Calculated properties

Within RPBE, titanium aluminide (space group P4/mmm, tetragonal) (CuAu-type (L1₀), [110] tension under uniaxial stress) (remark: not checked against measurements; in r2SCAN an instability sets in before the peak) is found to have a critical engineering strain εc at peak tensile stress of 13.8 %.
Within DFT (PBEsol), tin (space group I4_1/amd, tetragonal) (A5-type structure, uniaxial tensile stress along [001], all other stress components zero) (remark: not checked against measurements; in r2SCAN an instability sets in before the peak) is found to have a critical engineering strain εc at peak tensile stress of 16.2 %.
TiO2 (space group P42/mnm) (rutile-type structure, in tension along [110], other stresses relaxed) was studied in DFT (r2SCAN) (remark: not checked against measurements; in r2SCAN an instability sets in before the peak), where its critical engineering strain εc at peak tensile stress equals 13.8 %.
Within DFT (PBEsol), aluminum nitride (space group F-43m, cubic) (tensile loading in the [110] direction, uniaxial stress state) (remark: not checked against measurements) is found to have a critical engineering strain εc at peak tensile stress of 17.5 %.
Within DFT (PBEsol), rhodium silicide (space group P2_13, cubic) (B20 structure, relaxed tension in the [110] direction) (remark: not checked against measurements) is found to have a critical engineering strain εc at peak tensile stress of 11.2 %.